Calculated properties

compound	space group	system	functional	remark	result
wurtzite AlN	P63mc	vacancy of N, net spin 0 μB at charge -1 and 1 μB at charge -2	r²SCAN + one-dimensional multiphonon theory with HSE06 coupling	the spin is unsure; a lower electronic state was found; the carrier changes its orbital on the way; a real capture probably passes through an excited state; from an extrapolated curve; depends on where the coupling is taken; such values missed their lab check badly, and real capture can be far faster	direct multiphonon capture cross-section at 300 K (electron capture at charge -1) 2.8e-22 cm²
intermediate in the gas-phase ligand-exchange reaction RhF6 + Al(CH3)3 → Rh(CH3)F5 + Al(CH3)2F	-	quartet, whose only reacting bonds are the old Rh-F and the new Al-F	ωB97M-V//ωB97X-D3(BJ)	not checked against measurements	enthalpy at 298 K relative to the separated reactants -390.8 kJ/mol
Ba2ZrO4 in the Ruddlesden-Popper structure	-	(001) film, 0% epitaxial strain, I4/mmm phase, ideal RP cell axes, a ≤ b	PBEsol on r²SCAN+rVV10 geometries	this method missed its lab check; functionals give different space groups	optical permittivity along a 4.51; optical permittivity along b 4.51; optical permittivity along c 4.64
amorphous indium gallium zinc oxide with an atomic ratio of In:Ga:Zn = 3:1:2	-	O atom (bonded to 1 Ga and 3 Zn at 1.83 to 2.07 Å), quenched, defect-free, sample ID 4	r²SCAN with semicore states	such values missed their lab check; a learned potential made the glass; the sign means little, as η is near 1	quadrupole coupling C_Q of ¹⁷O 2.39 MHz
pair of neutral Ca and Nb atoms in vacuum	-	lowest electronic state found, relative to the separated-atom limit	scalar-relativistic r²SCAN	not checked against measurements	interaction energy (1.2 Å apart) 53.00 eV; interaction energy (1.3 Å apart) 34.99 eV; interaction energy (1.4 Å apart) 22.76 eV; interaction energy (1.5 Å apart) 14.60 eV; interaction energy (1.6 Å apart) 9.220 eV; interaction energy (1.8 Å apart) 3.513 eV
ordered Hf0.5Zr0.5O2	Cmmm	O-site Br, 4g site, 1 × Hf + 2 × Zr at avg. 2.10 Å	HSE06 hybrid DFT	a lower state may be missing; a charge may not be stable; this method missed its lab check on levels	zero phonon line (hole capture at charge 0) 4.97 eV; relaxation energy (hole capture at charge 0) 0.74 eV; mean phonon energy (hole capture at charge 0) 74 meV; lower bound on the Huang Rhys factor (hole capture at charge 0) 10.1; classical barrier to nonradiative capture (hole capture at charge 0) 6.00 eV; emission peak if radiative (hole capture at charge 0) 4.23 eV
B impurity at the coincidence-matched Ir(111)/Ta(110) (bcc) heterointerface	-	site: most stable interstitial, area per solute: 0.77 nm², matched surface cells: 6:5, rotation: 19.5°, Ta strain: 0.8% and -1.3%	r2SCAN meta-GGA	not checked against measurements; an idealized interface, with no sites tried inside the Ta	segregation energy from an interstitial site in bulk Ir (negative if bound) -0.62 eV
an O vacancy near the interface of amorphous Al2O3 on amorphous InGa3Zn2O8	-	5.2 Å into the amorphous Al2O3 from interface 1	HSE06 hybrid DFT	one site in one model; one charge is only metastable; a lower structure may be missing; this method missed its lab check	transition level above valence band of amorphous InGa3Zn2O8 (+2/+1) 3.66 eV; transition level above valence band of amorphous InGa3Zn2O8 (+2/0) 3.64 eV